| compound | case | functional | remark | result |
|---|---|---|---|---|
| amorphous SiO2 surface at a coverage of 4.1 Si-CH3 groups per nm² | C atom (in a molecule with no bond to the surface; bonded to 2 H and 2 C; one of 2 alike) of intact adsorbed BuPO3H2, adsorbate coverage of 0.69 per nm² | r²SCAN+rVV10 | one small patch, and a learned potential made the glass | length of the C–H bond 1.10 Å; r(C-C) 1.52 Å; vertical distance above the highest heavy atom of the adsorbate-free surface 1.9 Å |
| bare CoSi2(111) slab whose topmost trilayer is Si–Co–Si | C atom (bonded to H and 2 C, and to Co of the surface) of intact adsorbed hexafluoroacetylacetone (enol), adsorbate coverage of 0.91 per nm² | r²SCAN+rVV10 | - | length of the C–H bond 1.09 Å; minimum bond distance r_min(C–C) 1.42 Å; largest bond length d(C–C) 1.49 Å; C–Co bond length to the surface 2.12 Å; vertical distance above the highest heavy atom of the adsorbate-free surface 1.7 Å |
| p(2×1)-O/Mo(110) (0.5 ML, threefold hollow) | C atom (bonded to H, C and N; one of 2 alike) of intact adsorbed 1,3-dimethylimidazol-2-ylidene, adsorbate coverage of 0.89 per nm² | r²SCAN+rVV10 | - | length of the C–H bond 1.07 Å; r(C-C) 1.35 Å; length of the C–N bond 1.37 Å; vertical distance above the highest heavy atom of the adsorbate-free surface 3.4 Å |
| bare W(110) | C atom (bonded to H, O and C, and to 2 W of the surface) of intact adsorbed MeCHO, coverage 0.88 per nm² | r²SCAN+rVV10 | - | length of the C–H bond 1.17 Å; length of the C–O bond 1.45 Å; r(C-C) 1.52 Å; closest C–W contact distance to the surface 2.29 Å; maximum C–W bond distance to the substrate 2.44 Å; vertical distance above the highest heavy atom of the adsorbate-free surface 1.7 Å |